formula & symmetry & system & method & a-axis phonon thermal conductivity κ_ph [W m⁻¹ K⁻¹] & κ_lat (b axis) [W m⁻¹ K⁻¹] & lattice part of the thermal conductivity along c [W m⁻¹ K⁻¹] \\
\hline
stannite Cu2CdSiTe4 & I-42m & at 300 K & r2SCAN+rVV10 & 5.4 & 5.4 & 4.2 \\